Simulation summary

Compound & System & Functional & Remark & Ar–O nearest-neighbour bond length for charge +3 [Å] & Ar–O nearest-neighbour bond length for charge 0 [Å] & Ar–O nearest-neighbour bond length for charge -1 [Å] \\
\hline
C-type dysprosium oxide & interstitial Ar & DFT-HSE06 & this charge state isn't settled & 2.54 & 2.55 & 2.52 \\